Computed values

aqueous oxidation of the Si-Si bond of SiH2(NH2)-SiH3 (a cluster model of silicon-rich nitride) by H2O2, explicit solvation by 3 extra waters, 1 molar etchant, oxidation in more than one elementary step | r2SCAN-D4/SMD//B3LYP-D4 (remark: this method missed its lab check; probably overstates the barrier, as another protonated group would leave first) | Gibbs energy barrier at 25 °C (largest rise from the reactants or any minimum reached first): 59.7 kJ/mol | log10 of the Eyring rate per bond in s⁻¹ (25 °C, 1 mol/L of etchant): 2.3
wet-etch reaction in which HF in water breaks the Si-Si bond of silicon modeled as a Si(SiH3)(OH)2-SiH3 cluster, +1 explicit H2O, [etchant] = 1 M, associative route | r2SCAN-D4/SMD//B3LYP-D4 (remark: this method missed its lab check) | Gibbs energy barrier at 25 °C (largest rise from the reactants or any minimum reached first): 85.2 kJ/mol | log10 of the Eyring rate per bond in s⁻¹ (25 °C, 1 mol/L of etchant): -2.1
aqueous-phase scission of the aluminum–nitrogen bond in Al(NH2)2(NH3)-NHAl(NH2)2(NH3) (a molecular model for AlN) by HF, extra explicit waters: 3, etchant: 1 M, path: new group binds to the metal first | r2SCAN-D4/SMD//B3LYP-D4 (remark: this method missed its lab check; the metal has fewer neighbors than in many solids, so may react far more easily than its film; the metal may hold too few waters; ωB97M-V's barriers on metals are below measured ones; forms with a further bridge, which can be much lower, were left out) | Gibbs energy barrier at 25 °C (largest rise from the reactants or any minimum reached first): 46.4 kJ/mol | log10 of the Eyring rate per bond in s⁻¹ (25 °C, 1 mol/L of etchant): 4.7
the aqueous oxidation of the Si-H bond of Si(GeH3)3-H (a cluster model of SiGe) by ClO⁻, 3 further explicit waters, etchant at 1 mol/L, multistep oxidation | LC-ωPBE-D3(BJ)/SMD//B3LYP-D4 (remark: this method missed its lab check; only the oxidant's O transfer was searched, and its Cl transfer may be much faster) | Gibbs energy barrier at 25 °C (largest rise from the reactants or any minimum reached first): 128.1 kJ/mol | log10 of the Eyring rate per bond in s⁻¹ (25 °C, 1 mol/L of etchant): -9.6
the aqueous cleavage of the Al-P bond of Al(OH)2(H2O)-PH2 (a cluster model of AlP) by water, 3 further explicit waters, in pure water, an alternative to the lowest path found, hydrolysis | r2SCAN-D4/SMD//B3LYP-D4 (remark: this method missed its lab check; the metal has fewer neighbors than in many solids, so may react far more easily than its film; the metal may hold too few waters; ωB97M-V's barriers on metals are below measured ones) | Gibbs energy barrier at 25 °C (largest rise from the reactants or any minimum reached first): 33.9 kJ/mol
F⁻-induced Al–N bond scission in the AlN model cluster AlF2(H2O)-NHAl(OH)2(H2O) in water, extra explicit waters: 3, etchant: 1 M, path: new group binds to the metal first | PBE0-D3(BJ)/SMD//B3LYP-D4 (remark: this method missed its lab check; the metal has fewer neighbors than in many solids, so may react far more easily than its film; the metal may hold too few waters; ωB97M-V's barriers on metals are below measured ones; forms with a further bridge, which can be much lower, were left out) | Gibbs energy barrier at 25 °C (largest rise from the reactants or any minimum reached first): 40.9 kJ/mol | log10 of the Eyring rate per bond in s⁻¹ (25 °C, 1 mol/L of etchant): 5.6
aqueous cleavage of the Ti-N bond of Ti(OH)3-NHTi(OH)3 (a cluster model of the oxidised surface of a nitride of Ti) by two HF, explicit solvation by 3 extra waters, 1 molar etchant in preassociated form, bond from metal to entering group formed first | ωB97M-V/C-PCM//B3LYP-D4 (remark: this method missed its lab check; the metal has fewer neighbors than in many solids, so may react far more easily than its film; the metal may hold too few waters; ωB97M-V's barriers on metals are below measured ones; forms with a further bridge, which can be much lower, were left out) | Gibbs energy barrier at 25 °C (largest rise from the reactants or any minimum reached first): 26.8 kJ/mol | log10 of the Eyring rate per bond in s⁻¹ (25 °C, 1 mol/L of preassociated etchant): 8.1
splitting of the W–N bond of WO2(OH)-NHWO2OH (a molecular model of the oxidised surface of tungsten nitride) on reaction with HF in water, extra explicit waters: 3, etchant: 1 M, path: new group binds to the metal first | LC-ωPBE-D3(BJ)/SMD//B3LYP-D4 (remark: this method missed its lab check; the metal has fewer neighbors than in many solids, so may react far more easily than its film; the metal may hold too few waters; ωB97M-V's barriers on metals are below measured ones; forms with a further bridge, which can be much lower, were left out) | Gibbs energy barrier at 25 °C (largest rise from the reactants or any minimum reached first): 11.1 kJ/mol | log10 of the Eyring rate per bond in s⁻¹ (25 °C, 1 mol/L of etchant): 10.8
water-induced In–P bond scission in aqueous In(OH)2(H2O)-PH2 (a molecular model of InP), hydrolytic cleavage in neat water with 4 additional explicit waters | LC-ωPBE-D3(BJ)/SMD//B3LYP-D4 (remark: this method missed its lab check; the metal has fewer neighbors than in many solids, so may react far more easily than its film; the metal may hold too few waters; ωB97M-V's barriers on metals are below measured ones) | Gibbs energy barrier at 25 °C (largest rise from the reactants or any minimum reached first): 80.5 kJ/mol | log10 of the Eyring rate per bond in s⁻¹ (25 °C, in pure water): -1.3
the aqueous oxidation of the Si-Si bond of Si(OH)F-Si on an edge of a ten-atom cage cut from silicon and capped with H, as on a (100) face (a cluster model of silicon) by H2O2 with HCl, 3 further explicit waters, etchant at 1 mol/L, its parts already together, multistep oxidation | ωB97M-V/SMD//B3LYP-D4 (remark: this method missed its lab check) | Gibbs energy barrier at 25 °C (largest rise from the reactants or any minimum reached first): 70.3 kJ/mol | log10 of the Eyring rate per bond in s⁻¹ (25 °C, 1 mol/L of preassociated etchant): 0.5
HO2⁻-induced Si–O scission in SiF3-OSi(OH)3 (a cluster mimicking SiO2) in aqueous medium via a pathway that preserves the reagent's O–O bond, plus 3 explicit H2O, etchant conc. 1 M, proceeding associatively | LC-ωPBE-D3(BJ)/SMD//B3LYP-D4 (remark: this method missed its lab check) | Gibbs energy barrier at 25 °C (largest rise from the reactants or any minimum reached first): 42.9 kJ/mol | log10 of the Eyring rate per bond in s⁻¹ (25 °C, 1 mol/L of etchant): 5.3
Si nitride Si-N bond cleavage by H2F3⁻ (Si(NH2)2(OH)-NH2 cluster, aqueous phase), 3 additional explicit water molecules, 1 M etchant, associative pathway, not the lowest path found | DLPNO-CCSD(T)/CBS//B3LYP-D4 plus ωB97M-V/SMD solvation (remark: this method missed its lab check; ωB97M-V's Si-N barriers are far below those from measured etch rates) | Gibbs energy barrier at 25 °C (largest rise from the reactants or any minimum reached first): 35.5 kJ/mol
the aqueous oxidation of the Si-Ge bond of Si(OH)3-Ge(GeH3)3 (a cluster model of SiGe) by H2O2, 3 further explicit waters, etchant at 1 mol/L, an alternative to the lowest path found, multistep oxidation | ωB97M-V/C-PCM//B3LYP-D4 (remark: this method missed its lab check; probably too high, as this functional overestimates saddles with a long O-O bond; ωB97M-V's barriers for Ge and SiGe are far above those from measured etch rates) | Gibbs energy barrier at 25 °C (largest rise from the reactants or any minimum reached first): 106.7 kJ/mol
Si(CH2CH2CF3)(CH3)2-OSiH3 cluster (model of a silylated oxide or low-k film) undergoing Si-O bond scission by water in aqueous solution, alternative direct route with no adduct rather than the lowest route found, in neat water with 3 additional explicit waters | PBE0-D3(BJ)/SMD//B3LYP-D4 (remark: this method missed its lab check) | Gibbs energy barrier at 25 °C (largest rise from the reactants or any minimum reached first): 145.7 kJ/mol
aqueous cleavage of the Sn-O bond of Sn(OH)3-OIn(OH)2(H2O) (a cluster model of an oxide of In, Ga, Zn or Sn, such as IGZO or ITO) by acid hydrolysis with H3O⁺, 3 additional explicit water molecules, 1 M etchant, hydrolysis | ωB97M-V/SMD//B3LYP-D4 (remark: this method missed its lab check; the metal has fewer neighbors than in many solids, so may react far more easily than its film; the metal may hold too few waters; ωB97M-V's barriers on metals are below measured ones; forms with a further bridge, which can be much lower, were left out) | Gibbs energy barrier at 25 °C (largest rise from the reactants or any minimum reached first): 56.5 kJ/mol | log10 of the Eyring rate per bond in s⁻¹ (25 °C, 1 mol/L of etchant): 2.9
GeF3-NH2 + OH⁻ reaction in water (Ge–N cleavage, cluster model of an oxidized Ge nitride surface), 3 additional explicit water molecules, 1 M etchant, associative pathway, not the lowest path found | PBE0-D3(BJ)/SMD//B3LYP-D4 (remark: this method missed its lab check) | Gibbs energy barrier at 25 °C (largest rise from the reactants or any minimum reached first): 46.7 kJ/mol
Ge-Ge bond oxidation of Ge(GeH3)2(OH)-GeH3 (germanium cluster model) by H2O2 with NH3 in aqueous solution, nonconcerted oxidation, 3 additional explicit H₂O, 1 M preformed etchant complex | ωB97M-V/C-PCM//B3LYP-D4 (remark: this method missed its lab check; ωB97M-V's barriers for Ge and SiGe are far above those from measured etch rates) | Gibbs energy barrier at 25 °C (largest rise from the reactants or any minimum reached first): 110.6 kJ/mol | log10 of the Eyring rate per bond in s⁻¹ (25 °C, 1 mol/L of preassociated etchant): -6.6
Si(OSiH3)(OH)2–CH3 + H3PO4 (aqueous Si–C cleavage, low-k organosilicate cluster model), adduct-free direct pathway, 1 M etchant, 3 added explicit waters | PBE0-D3(BJ)/SMD//B3LYP-D4 (remark: this method missed its lab check; a lower path may exist) | Gibbs energy barrier at 25 °C (largest rise from the reactants or any minimum reached first): 175.9 kJ/mol | log10 of the Eyring rate per bond in s⁻¹ (25 °C, 1 mol/L of etchant): -18.0
ZrF3-NH2 + HF2⁻ reaction in water (Zr–N cleavage, cluster model of an oxidized Zr nitride surface), extra explicit waters: 3, etchant: 1 M, path: new group binds to the metal first | LC-ωPBE-D3(BJ)/SMD//B3LYP-D4 (remark: this method missed its lab check; the metal has fewer neighbors than in many solids, so may react far more easily than its film; the metal may hold too few waters; ωB97M-V's barriers on metals are below measured ones) | Gibbs energy barrier at 25 °C (largest rise from the reactants or any minimum reached first): 47.2 kJ/mol | log10 of the Eyring rate per bond in s⁻¹ (25 °C, 1 mol/L of etchant): 4.5
aqueous oxidation of the Si-Si bond of SiH(OSiH3)2-SiH3 (a cluster model of silicon's native oxide) by H2O2 with F⁻, nonconcerted oxidation, 3 additional explicit H₂O, 1 M preformed etchant complex | LC-ωPBE-D3(BJ)/SMD//B3LYP-D4 (remark: this method missed its lab check) | Gibbs energy barrier at 25 °C (largest rise from the reactants or any minimum reached first): 98.5 kJ/mol | log10 of the Eyring rate per bond in s⁻¹ (25 °C, 1 mol/L of preassociated etchant): -4.5
rupture of the silicon–oxygen bond of the low-k organosilicate model compound Si(CH3)F2-OSiH3 by the F⁻ anion in an aqueous medium, plus 3 explicit H2O, etchant conc. 1 M, proceeding associatively | ωB97M-V/C-PCM//B3LYP-D4 (remark: this method missed its lab check; rough, as its top isn't a saddle) | Gibbs energy barrier at 25 °C (largest rise from the reactants or any minimum reached first): 75.9 kJ/mol | log10 of the Eyring rate per bond in s⁻¹ (25 °C, 1 mol/L of etchant): -0.5
aqueous-phase scission of the silicon–germanium bond in Si(GeH3)(OH)2-GeH3 (a molecular model for SiGe) by HF, plus 4 explicit H2O, etchant conc. 1 M, proceeding associatively | r2SCAN-D4/SMD//B3LYP-D4 (remark: this method missed its lab check; ωB97M-V's barriers for Ge and SiGe are far above those from measured etch rates) | Gibbs energy barrier at 25 °C (largest rise from the reactants or any minimum reached first): 44.7 kJ/mol | log10 of the Eyring rate per bond in s⁻¹ (25 °C, 1 mol/L of etchant): 5.0
the aqueous cleavage of the Si-O bond of Si(OH)3-OC2H5 (a cluster model of deposited SiO2) by OH⁻, 3 further explicit waters, etchant at 1 mol/L, associative path | DLPNO-CCSD(T)/CBS//B3LYP-D4 plus ωB97M-V/SMD solvation (remark: this method missed its lab check) | Gibbs energy barrier at 25 °C (largest rise from the reactants or any minimum reached first): 51.5 kJ/mol | log10 of the Eyring rate per bond in s⁻¹ (25 °C, 1 mol/L of etchant): 3.8
aqueous-phase scission of the silicon–oxygen bond in Si(OH)3-OSiH3 (a molecular model for SiO2) by H3PO4, etchant at 1 mol/L, no additional explicit waters, associative path | LC-ωPBE-D3(BJ)/SMD//B3LYP-D4 (remark: this method missed its lab check) | Gibbs energy barrier at 25 °C (largest rise from the reactants or any minimum reached first): 74.5 kJ/mol | log10 of the Eyring rate per bond in s⁻¹ (25 °C, 1 mol/L of etchant): -0.3